Simulation summary

Fe₄Co₃Pt (P4/mmm) (-1% biaxial strain parallel to (100)) was studied in DFT (PBE), where its density of states within about 0.2 eV of the Fermi level equals 0.962 states/eV per atom, its spin polarisation near the Fermi level equals -69.03 %, its largest spin moment on one atom equals 2.821 μB, its energy relative to the unstrained cell equals 0.741 meV/atom and its mean in-plane stress, positive in tension equals -0.994 GPa.

Cd₄SSe₂Te (Cm) was studied in r2SCAN meta-GGA, where its density equals 5.409 g/cm³, its mean distance to the nearest neighbour equals 2.627 Å, its lattice constant a equals 14.48 Å, its lattice constant b equals 4.375 Å, its lattice constant c equals 7.557 Å and its β of the conventional cell equals 100.3 °.